DFT results

Compound & Symmetry & Method & Remark & Volume [Å³ per atom] \\
\hline
NbCo & Pnma & MACE-MPA-0 (machine-learned potential) & - & 14.5 \\
Zr2TiO6 & P42/mnm & PET-MAD-S 1.6+D3(BJ) (machine-learned potential) & - & 11.9 \\
SrO3 & Aea2 & HSE06 & - & 14.5 \\
gallium antimonide & I-4m2 & r²SCAN & - & 23.4 \\
Cd2Zn4S2TeSe3 & Cm & Stillinger-Weber (force field) & - & 24.5 \\
CoNi3Cu4 & R3m & MACE-MPA-0 (machine-learned potential) & - & 11.4 \\
BaGe2Sb2 & C2/m & r²SCAN & - & 30.5 \\
CoPt7Ge4 & Pm & PET-OMat-S (machine-learned potential) & - & 15.4 \\
BaAgCuSe2 & Cmme & r²SCAN & - & 24.5 \\
Ca2PN3 & Cmce & r2SCAN+D3(BJ) & - & 12.3 \\
Au3InSbBi & P21/m & PBEsol & - & 22.3 \\
Hf2Se3 & R-3 & r²SCAN & - & 22.8 \\
Hf2Zr2Nb3N7 & C2/m & r²SCAN & - & 11.4 \\
CaMgLaPt2 & F222 & SevenNet-l3i5 (machine-learned potential) & - & 23.5 \\
NbSn2PtSe8 & P2/m & rev-vdW-DF2 & - & 24.5 \\
Ti8InPbSn2 & Imm2 & PBEsol & - & 17.9 \\
Cd2SSe & Pmmn & r²SCAN & - & 21.6 \\
SrMgCdSbBi & Cm & PET-OMat-S (machine-learned potential) & - & 32.0 \\
Ge2TiSiO8 & Pmmm & PBEsol & - & 9.4 \\
BaSrLi2Bi2Te6 & Pm & PBEsol & - & 32.6 \\
Cs2SrSn2S4 & C2/m & LDA & - & 29.9 \\
ZrAuGa & F-43m & PET-OMat-S (machine-learned potential) & - & 20.9 \\
MnFeRhSi & F-43m & PET-OMat-S (machine-learned potential) & - & 12.1 \\
BaCo2P4 & I4/mmm & PBEsol & - & 16.8 \\
Ba2RuAlO6 & Fm-3m & r²SCAN & not the ground state & 12.3 \\
InTeS2 & R-3m & r²SCAN & - & 25.6 \\
HfNbVMoO6 & R3 & r²SCAN & - & 11.6 \\
RbAuS2 & P4/mbm & LDA & - & 24.4 \\
SnGe2SiSe4S4 & P2 & HSE06 & - & 27.4 \\
HfMnO4 & P2/c & PBEsol & not the ground state & 10.0 \\
LuH2Br & R-3m & r2SCAN+D4+SOC & - & 14.6 \\
LaAlGe2 & P-3m1 & HSE06 & - & 23.0 \\